Computed values

TiCo2Ga [I4/mmm, tetragonal]
functional: r2SCAN
near-Fermi-level density of states (DOS, window half-width ≈ 0.4 eV): 0.404 states/eV per atom
spin polarization ratio near the Fermi energy: 61.86 %
maximum site-projected spin moment: 0.808 μ_B

Ga3B4Sb7 [R3m, rhombohedral]
functional: PBEsol
near-Fermi-level density of states (DOS, window half-width ≈ 0.4 eV): 0.129 states/eV per atom
Voigt–Reuss–Hill shear modulus: 43.25 GPa
polycrystalline Young's modulus (Hill): 108.1 GPa
second-order elastic constant C11: 127.6 GPa
second-order elastic constant C12: 38.17 GPa
second-order elastic constant C13: 38.26 GPa

CrAl5 [P6322, hexagonal]
functional: SCAN+rVV10
near-Fermi-level density of states (DOS, window half-width ≈ 0.4 eV): 0.278 states/eV per atom

Mn2SnNi9 [P-3m1, trigonal]
functional: MN15-L
near-Fermi-level density of states (DOS, window half-width ≈ 0.4 eV): 0.749 states/eV per atom
spin polarization ratio near the Fermi energy: -49.48 %
maximum site-projected spin moment: 4.004 μ_B

W4Ti2C3Si3 [P3m1]
functional: r2SCAN
near-Fermi-level density of states (DOS, window half-width ≈ 0.4 eV): 0.474 states/eV per atom

Ga5AlN4As2 [P3m1], on the lattice of Ga5AlN4P2
functional: r2SCAN
near-Fermi-level density of states (DOS, window half-width ≈ 0.4 eV): 0.086 states/eV per atom

θ-Al2Cu
functional: OFR2
near-Fermi-level density of states (DOS, window half-width ≈ 0.4 eV): 0.337 states/eV per atom

CoPdNi4 [P2/m]
functional: PBEsol
remark: doubtful: it relaxed to a cell whose proportions differ from the given one's by over 8%
near-Fermi-level density of states (DOS, window half-width ≈ 0.4 eV): 1.378 states/eV per atom
spin polarization ratio near the Fermi energy: -69.88 %
maximum site-projected spin moment: 1.860 μ_B

Al3InNPAs2 [Amm2, orthorhombic]
functional: HSE06
near-Fermi-level density of states (DOS, window half-width ≈ 0.4 eV): 0.097 states/eV per atom

Lu2ZnIn [I4/mmm, tetragonal]
functional: optB88-vdW
near-Fermi-level density of states (DOS, window half-width ≈ 0.4 eV): 0.637 states/eV per atom

PtAu [P4/nmm, tetragonal], periodic 2/2 multilayer
functional: r2SCAN
near-Fermi-level density of states (DOS, window half-width ≈ 0.4 eV): 0.864 states/eV per atom
ħω_p (directional average): 5.906 eV
in-plane Drude plasma frequency: 6.387 eV
unscreened plasma frequency along c: 4.801 eV
⟨ρλ⟩ (orientational average): 8.864 10⁻¹⁶ Ω m²
in-plane ρ0 × λ (⊥ c): 7.458 10⁻¹⁶ Ω m²

Sr2Ni2In5Sn [C2]
functional: r2SCAN+rVV10
near-Fermi-level density of states (DOS, window half-width ≈ 0.4 eV): 0.477 states/eV per atom

Mg6Cu2AuBi3 [Immm, orthorhombic]
functional: LDA
remark: doubtful
near-Fermi-level density of states (DOS, window half-width ≈ 0.4 eV): 0.369 states/eV per atom

MnMoS4 [P2/m]
functional: LDA
near-Fermi-level density of states (DOS, window half-width ≈ 0.4 eV): 0.672 states/eV per atom
spin polarization ratio near the Fermi energy: -8.61 %
maximum site-projected spin moment: 2.556 μ_B

ZrCrGe [I4/mmm]
functional: HSE06
near-Fermi-level density of states (DOS, window half-width ≈ 0.4 eV): 0.361 states/eV per atom

Fe6Ni3SiGe2 [Imm2]
functional: rev-vdW-DF2
near-Fermi-level density of states (DOS, window half-width ≈ 0.4 eV): 0.846 states/eV per atom
spin polarization ratio near the Fermi energy: -41.46 %
maximum site-projected spin moment: 2.582 μ_B